Calculated properties

P on O's site in MgO (Fm-3m) (net spin 1 μB at charge +2 and 2 μB at charge +1) was studied in HSE06 + one-dimensional multiphonon theory (remark: one charge is never the lowest (negative U); a lower electronic state was found; one vibration describes it poorly; other routes probably dominate; such values missed their lab check badly, and real capture can be far faster), where its electron-capture cross section of the +2 charge state at 300 K, direct multiphonon process equals 2.1e-17 cm², its electron-capture cross section of the +2 charge state at 150 K, direct multiphonon process equals 2.5e-17 cm², its electron-capture cross section of the +2 charge state at 450 K, direct multiphonon process equals 3.2e-17 cm², its direct multiphonon rate coefficient for electron capture at T = 300 K into the defect with initial charge q = +2 equals 4.1e-10 cm³/s and its E_a of the electron capture cross section around 300 K, defect initially in charge state +2 equals 0.01 eV.

silicon-doped HfO₂ in the polar Pca2_1 phase, Si on 6.25% of cation sites ((001) film, -2% biaxial strain, one Hf₃₀Si₂O₆₄ SQS) was studied in r²SCAN (remark: not checked against measurements), where its computed band gap (counting any defect levels) equals 4.8 eV.

Within ωB97M-V//ωB97X-D3(BJ), the gas-phase dissociative ionization e⁻ + InMe(NH3) → In(NH3)⁺ + CH3 + 2 e⁻ (remark: not checked against measurements) is found to have a minimum energy thermochemically required for the reaction at 0 K of 7.21 eV.

Within scalar-relativistic ωB97M-V, an isolated system of one neutral sodium atom and one neutral zirconium atom (zero of energy at infinitely separated atoms, lowest electronic state obtained) (remark: not checked against measurements) is found to have a potential energy of interaction with the atoms 1.1 Å apart of 57.28 eV, a potential energy of interaction with the atoms 1.2 Å apart of 39.69 eV, a potential energy of interaction with the atoms 1.3 Å apart of 27.19 eV, a potential energy of interaction with the atoms 1.4 Å apart of 18.60 eV, a potential energy of interaction with the atoms 1.5 Å apart of 12.62 eV and a potential energy of interaction with the atoms 1.6 Å apart of 8.637 eV.

Interstitial Ti in monoclinic HfO2 (P21/c) (in the lowest form on its migration path) was studied in HSE (remark: a rival form or path lies close; not checked against measurements), where its relaxation volume for q = +4, E_F at the VBM equals 13.4 Å^3 and its relaxation volume in charge state +4 with the Fermi level at the conduction band minimum equals 13.7 Å^3.

Within r2SCAN+rVV10, the reaction [C6H6N]* + Hf(OtBu)4 → OtBu* + [C6H6N]Hf(OtBu)3 (Hf(OtBu)4 = tetrakis(tert-butoxo)hafnium) at a full inhibitor layer of aniline (bound by aniline → C6H6N* + ½ H2; 5.4 per nm²), less one molecule per cell, on Cu(111) (clean surface) (simulation cell cross-section 1.48 nm²) (remark: a surface atom is drawn up, over an unknown barrier; an inhibitor lifts off the surface, over an unknown barrier; an unconfirmed saddle) is found to have a r‡(Hf–N) for the reacting atoms of 2.17 Å, a r‡(Hf–O) for the reacting atoms of 3.71 Å, a r‡(O–Cu) for the reacting atoms of 1.86 Å and a r‡(N–Cu) for the reacting atoms of 2.06 Å.

Within r²SCAN, a C–Al defect pair (C_O–Al_Hf) in ordered Hf₀.₅Zr₀.₅O₂ (Pc) (atomically ordered alloy, global-minimum geometry for each charge state q) (remark: the pair may not be bound; not checked against measurements) is found to have a relaxation volume for q = -3, E_F at the VBM of 7.7 Å^3, a relaxation volume in charge state -3 with the Fermi level at the conduction band minimum of 1.5 Å^3, a linear strain dependence of the formation energy under in-plane biaxial tension on (001), defect charge -3, Fermi level pinned at the valence band edge of -78 meV/% and a strain sensitivity of the charged-state formation energy at the VBM, q = -3, uniaxial tensile stress along [100], signed per unit tensile strain of 38 meV/%.

adsorbed AlClF₂ on Al-terminated Al₃Ta(110) was studied in detailed balance with unit sticking on r2SCAN+rVV10//rev-vdW-DF2 (remark: the same calculation in rev-vdW-DF2 missed its lab check on binding energies), where its lg(k_des/s⁻¹) at T = 200 °C equals -10.8, its lg(k_des/s⁻¹) at T = 300 °C equals -6.0 and its lg(k_des/s⁻¹) at T = 400 °C equals -2.6.

H interstitial near the amorphous HfO₂/amorphous In₃GaZn₂O₈ interface (amorphous HfO₂ layer, 0.1 Å away from interface 2, bonded to 1 oxygen when the charge is +1, and to 1 hafnium and 1 indium when it is -1) was studied in HSE (remark: one site in one model; its depth differs with its charge), where its net spin polarization N↑ − N↓ in charge state -1 equals 0.00 Bohr magnetons, its shortest bond distance from the H atom, to a neighbouring In, charge state -1 equals 1.741 Å and its IAO atomic charge of H for the defect in charge state -1 equals -0.19 e.

the complex of TaCl₄ with SiCl₄ produced in the gas-phase abstraction reaction between TaCl₅ and SiCl₃ (in the doublet electronic state) was studied in r2SCAN-D4//ωB97X-D3(BJ) (remark: not checked against measurements; strong spin-orbit coupling is left out), where its enthalpy change from the free reactants at 298 K equals -57.5 kJ mol⁻¹.

thermal ALD of CuAl2 on Al-terminated θ-CuAl2(001) from [Cu(iPr-amd)]2, then Al(CH3)3 (doses: 10 Pa for 2 s then 100 Pa for 10 s, with 5 s purges, iPr-amd: N,N'-diisopropylacetamidinate) was studied in a mean-field microkinetic model on optB88-vdW//rev-vdW-DF2 (worse than guessing on published processes) (remark: this model missed its lab check; the precursor already loosens a ligand as it lands; the model has no sink for the precursor's carbon, so any that stays limits growth; saturation is unsure, as dense layers rebuild the surface; no growth of CuAl2, with solid C favoured; that may be false, as this functional puts deposition too far uphill), where its net GPC (Al, 200 °C) equals 0.00 atoms/nm² and its net GPC (Cu, 200 °C) equals 0.00 atoms/nm².

Within TASK, interstitial hydrogen near the interfaces of a HfO₂/SiO₂ bilayer dielectric on Si(110) (2.7 Å into the amorphous SiO2 from interface 4, the lower (110) face of Si against SiO2, bonded to 1 O at charge +1, bonded to 1 H at charge -1) (remark: one site in one model; a metastable level in HSE06; the defect moves or rebonds away from this site; the same calculation in HSE06 missed its lab check) is found to have a thermodynamic transition level ε(0/-1) relative to the Si valence band maximum of 0.56 eV.

Within HSE06-D3//r2SCAN+rVV10, ClF₃ adsorbate on 4H-SiC(0001) with a complete Si–H termination layer (coverage 1.02 per nm², reacted: split into FCl (unbound) and 2 × F (on Si), 2 Cl-F bonds opened) (remark: not checked against measurements; other products may be lower) is found to have an energy of reactive adsorption from the gas phase, negative for exothermic adsorption of -6.94 eV.

Within ωB97M-V/C-PCM//B3LYP-D4, the aqueous cleavage of the Si-Si bond of SiH3-SiH3 (a cluster model of silicon) by HF with HCl (adduct-free direct pathway, 1 M etchant as a preformed complex, 3 added explicit waters) (remark: this method missed its lab check) is found to have a ΔG of the reactant complex vs. separated reactants (25 °C) of 37.8 kJ mol⁻¹, a G(TS) − G(separated reactants) at 25 °C for forming Si-F, breaking Si-Si and transferring 2 H of 121.9 kJ mol⁻¹ and a ΔG(separated reactants → product complex) at 25 °C of -65.0 kJ mol⁻¹.

The reaction N-H* + Ti(NMe2)4 → N-Ti(NMe2)3* + HNMe2 (first ligand exchange) on β-Si3N4(0001) with 6.0 NH2 and 6.0 NH per nm² (1.50 nm² cell) was studied in HSE06-D3(BJ)//r2SCAN+rVV10 (remark: not checked against measurements), where its ΔE_ads before reaction (negative if bound) equals -0.89 eV, its overall reaction energy, from separated reactants to separated products equals -0.49 eV, its energy of the separated products relative to the separated reactants, at the best site found equals -0.50 eV and its E(adsorbed products) − E(separated reactants), before desorption equals -0.10 eV.

Within r2SCAN+rVV10, the reaction Mo(cht)(CO)3 → C10H7MoO3* + H* (by C-H scission, with the H going to the surface's N; Mo(cht)(CO)3 = tricarbonyl(cycloheptatriene)molybdenum) on clean TiN(100) surface (simulation cell cross-section 1.16 nm²) (remark: this method missed its lab check on barriers; the adsorbed molecule has a nearly broken bond) is found to have a barrier height measured from the adsorbed state of 1.74 eV.